[rev-vdW-DF2//r²SCAN+rVV10] pristine 4H-SiC(11-20) slab after HCl adsorption at 7.5 per nm², removal of one surface atom as CCl4(g), 1.07 nm² surface cell (remark: not checked against measurements; an upper bound): ΔE_rem (minimum over sites found, any ligands supplied by the surface) = 13.07 eV
[RPBE//r²SCAN+rVV10] fluorinated anatase TiO2(001) (4.7 nm⁻² terminal F) after O→F exchange of 2.3 O nm⁻², 2 F per O, removal of one surface atom as TiF4(g), 1.28 nm² surface cell (remark: not checked against measurements; a rebuilt layer, which a real surface needn't reach; an upper bound): ΔE_rem (minimum over sites found, any ligands supplied by the surface) = 2.23 eV
[RPBE//r²SCAN+rVV10] Cl-covered Si(111) at 15.6 Cl atoms/nm², starting from the clean (2×2) reconstruction with adatoms and rest atoms, removal of one surface atom as SiCl2(g), 1.53 nm² surface cell (remark: not checked against measurements; a rebuilt layer, which a real surface needn't reach; an upper bound): ΔE_rem (minimum over sites found, any ligands supplied by the surface) = 0.63 eV
[rev-vdW-DF2//r²SCAN+rVV10] I adsorbed on clean Au(100), coverage 5.9 nm⁻², removal of one surface atom as Au(g), 1.34 nm² surface cell (remark: not checked against measurements; an upper bound): ΔE_rem (minimum over sites found, any ligands supplied by the surface) = 3.63 eV
[r²SCAN+rVV10] initially bare bixbyite Y2O3(111) surface at an adsorbed HBr coverage of 1.5 nm⁻², removal of one surface atom as H2O(g), 1.94 nm² surface cell (remark: not checked against measurements; an upper bound): ΔE_rem (minimum over sites found, any ligands supplied by the surface) = 3.51 eV
[HSE06//r²SCAN+rVV10] GaN(10-10) whose top Ga and N atoms carry one NH2 and one H respectively, after adsorbing 8.1 HCl per nm², removal of one surface atom as NH3(g), 0.99 nm² surface cell (remark: not checked against measurements; an upper bound): ΔE_rem (minimum over sites found, any ligands supplied by the surface) = 0.37 eV
[r²SCAN+rVV10] Cl adsorbed on clean Rh(111), coverage 8.0 nm⁻², removal of one surface atom as RhCl(g), 0.75 nm² surface cell (remark: not checked against measurements; an upper bound; r2SCAN+rVV10's magnetism here may be an artefact): ΔE_rem (minimum over sites found, any ligands supplied by the surface) = 5.93 eV
[r²SCAN+rVV10] initially bare ZrN(100), after replacing 1.2 N per nm² by 2 O each, removal of one surface atom as ZrO2(g), 0.84 nm² cell (remark: not checked against measurements; an upper bound): ΔE_rem (minimum over sites found, any ligands supplied by the surface) = 9.18 eV
[RPBE//r²SCAN+rVV10] rearranged form of bare C54-TiSi2(001), after adsorbing 15.3 O per nm², removal of one surface atom as SiO(g), 1.57 nm² surface cell (remark: not checked against measurements; a rebuilt layer, which a real surface needn't reach; an upper bound; r2SCAN+rVV10's magnetism here may be an artefact): ΔE_rem (minimum over sites found, any ligands supplied by the surface) = 4.11 eV
[HSE06//r²SCAN+rVV10] tetragonal SrTiO3(001) with SrO termination, initially bare, after exchange of 7.4 O/nm², each for 2 F, removal of one surface atom as SrF2(g), 1.21 nm² surface cell (remark: not checked against measurements; a rebuilt layer, which a real surface needn't reach; an upper bound): ΔE_rem (minimum over sites found, any ligands supplied by the surface) = 3.79 eV
[RPBE//r²SCAN+rVV10] initially bare Ru(10-10), after adsorbing 13.1 F per nm², removal of one surface atom as RuF4(g), 0.92 nm² cell (remark: not checked against measurements; an upper bound; r2SCAN+rVV10's magnetism here may be an artefact): ΔE_rem (minimum over sites found, any ligands supplied by the surface) = 2.44 eV
[RPBE//r²SCAN+rVV10] TiN(100) surface carrying 11.2 adsorbed iodine atoms per nm², with no adsorbates beforehand, removal of one surface atom as TiI3(g), 0.71 nm² surface cell (remark: not checked against measurements; a rebuilt layer, which a real surface needn't reach; an upper bound): ΔE_rem (minimum over sites found, any ligands supplied by the surface) = 0.72 eV
[r²SCAN+rVV10] diamond(111), with one H on each top C atom, after replacing 4.6 H per nm² by Cl, removal of one surface atom as CCl(g), 0.88 nm² surface cell (remark: not checked against measurements; an upper bound): ΔE_rem (minimum over sites found, any ligands supplied by the surface) = 9.93 eV
[r²SCAN+rVV10] initially bare In0.5Ga0.5As(110), after adsorbing 16.5 Cl per nm², removal of one surface atom as InCl3(g), 1.46 nm² cell (remark: not checked against measurements; a rebuilt layer, which a real surface needn't reach; an upper bound; the alloy is an ordered stand-in): ΔE_rem (minimum over sites found, any ligands supplied by the surface) = 1.83 eV
[rev-vdW-DF2//r²SCAN+rVV10] I-adsorbed Ge(100) (θ = 12.5 I/nm², clean starting surface: p(2×2), buckled dimers), removal of one surface atom as GeI(g), 1.28 nm² surface cell (remark: not checked against measurements; a lower structure may exist; a rebuilt layer, which a real surface needn't reach; an upper bound; may include the layer's own relaxation): ΔE_rem (minimum over sites found, any ligands supplied by the surface) = 2.45 eV
[RPBE//r²SCAN+rVV10] InP(110) surface carrying 12.2 adsorbed bromine atoms per nm², with no adsorbates beforehand, removal of one surface atom as InBr3(g), 1.47 nm² surface cell (remark: not checked against measurements; a rebuilt layer, which a real surface needn't reach; an upper bound): ΔE_rem (minimum over sites found, any ligands supplied by the surface) = 0.07 eV
[rev-vdW-DF2//r²SCAN+rVV10] cubic TaN(100), initially unterminated, after 5.2 N/nm² were exchanged for 3 F each, removal of one surface atom as TaF5(g), 0.77 nm² surface cell (remark: not checked against measurements; a rebuilt layer, which a real surface needn't reach; an upper bound; its electronic state is in doubt; r2SCAN+rVV10's magnetism here may be an artefact; the slab may be too thin; the starting surface has a lower form): ΔE_rem (minimum over sites found, any ligands supplied by the surface) = 7.33 eV
[RPBE//r²SCAN+rVV10] fluorinated wurtzite-type ZnO(10-10) (restructured, F-bearing) after a surface HF uptake of 1.5 molecules/nm², removal of one surface atom as H2O(g), 1.34 nm² surface cell (remark: not checked against measurements; a rebuilt layer, which a real surface needn't reach; an upper bound): ΔE_rem (minimum over sites found, any ligands supplied by the surface) = 1.04 eV
[RPBE//r²SCAN+rVV10] fluorinated monoclinic HfO2(001), with 7.6 bridging F per nm², after adsorbing 5.7 HF per nm², removal of one surface atom as H2O(g), 1.05 nm² cell (remark: not checked against measurements; a rebuilt layer, which a real surface needn't reach; an upper bound; the starting surface has a lower form): ΔE_rem (minimum over sites found, any ligands supplied by the surface) = 0.15 eV
[rev-vdW-DF2//r²SCAN+rVV10] W(110), with half a layer of O in threefold hollows (2×1), after adsorbing 7.1 Cl per nm², removal of one surface atom as WOCl4(g), 1.13 nm² cell (remark: not checked against measurements; a rebuilt layer, which a real surface needn't reach; an upper bound): ΔE_rem (minimum over sites found, any ligands supplied by the surface) = 5.14 eV
[rev-vdW-DF2//r²SCAN+rVV10] α-Al2O3(1-102) (initially bare) at a coverage of 8.2 HF/nm², removal of one surface atom as AlF3(g), 1.22 nm² surface cell (remark: not checked against measurements; an upper bound): ΔE_rem (minimum over sites found, any ligands supplied by the surface) = 4.60 eV
[RPBE//r²SCAN+rVV10] GaAs(110) surface carrying 3.0 adsorbed bromine atoms per nm², with no adsorbates beforehand, removal of one surface atom as AsBr3(g), 1.35 nm² surface cell (remark: not checked against measurements; a rebuilt layer, which a real surface needn't reach; an upper bound): ΔE_rem (minimum over sites found, any ligands supplied by the surface) = 2.89 eV
[rev-vdW-DF2//r²SCAN+rVV10] reconstructed fluorinated monoclinic ZrO2(-111) surface bearing F, after replacement of 3.0 O atoms per nm² with 2 F each, removal of one surface atom as ZrF4(g), 1.33 nm² surface cell (remark: not checked against measurements; a rebuilt layer, which a real surface needn't reach; an upper bound): ΔE_rem (minimum over sites found, any ligands supplied by the surface) = 2.07 eV
[rev-vdW-DF2//r²SCAN+rVV10] hexagonal La2O3(0001) + 5.8 HBr/nm² (adsorbed on the bare surface), removal of one surface atom as LaBr3(g), 1.20 nm² surface cell (remark: not checked against measurements; a rebuilt layer, which a real surface needn't reach; an upper bound): ΔE_rem (minimum over sites found, any ligands supplied by the surface) = 5.48 eV